When an As dangling bond (backed by one Al, one Ga and one In) with added SH near the interface of Al2O3 on As-terminated In0.5Ga0.5As(001) (In₀.₅Ga₀.₅As side of interface 2 with Al₂O₃ (lower In₀.₅Ga₀.₅As(001) face, As-terminated), distance 0.8 Å) is calculated with HSE06 (remark: one site in one model; the defect moves or rebonds away from this site; the site was built around H, so may be tight; a lower structure may be missing; the passivant also bonds to other atoms; includes a wider rearrangement of the stack; a nearby site is lower; a lower state of another sort isn't counted; not checked against measurements), the passivation reaction energy (negative if exothermic) exchanging atoms with orthorhombic S8 and H2 molecules (Fermi level at mid-gap of In0.5Ga0.5As) is -0.28 eV and the passivation energy E_pass (H₂S in, 1/2 H₂ out, negative = exothermic) at midgap Fermi level of In₀.₅Ga₀.₅As is 0.14 eV.
When a Ti substitutional on Ga paired with a Li substitutional on Ga in β-Ga₂O₃ (charge +2, spin 3/2, on the Ga site with 4 O at a mean 1.84 Å and the Ga site with 6 O at a mean 2.00 Å, about Cs symmetry, nucleus: Ti with 6 O at 1.88 to 2.13 Å, part of the defect, 3.65 Å from the atom with the most spin) is calculated with HSE06 (remark: not checked against measurements; the ground state is unsure; the sign means little, as η is near 1), the quadrupole coupling constant eQV_zz/h for titanium-47 is 29.7 MHz and the EFG asymmetry (Vxx − Vyy)/Vzz is 0.98.